Calculated properties

According to MACE-MPA-0 (machine-learned potential), Al3Fe3CuMn in Imm2, No. 44 has an energy of mixing ΔE_mix (reference states: Mn2Fe3Al3 and Cu2Fe3Al3, both in space group Immm) of 20.80 meV/atom.